crystal, symmetry, method, volume [Å³/atom]
UHgTl2I6, P1, r²SCAN+U, 50
Pt12TaSc3, P4/mmm, DFT (r2SCAN), 16